Computed values

[HSE06@PBE] tetragonal ordered Hf0.5Zr0.5O2 (space group P-4m2, tetragonal), under biaxial strain of +1.5% in the (001) plane: computed smallest direct gap = 6.102 eV
[PBEsol+D3] monoclinic ordered In0.75Ga0.25Te0.25Se0.75 (space group Pm, monoclinic), under biaxial strain of -0.75% in the (001) plane: mean electron effective mass = 0.08 m_e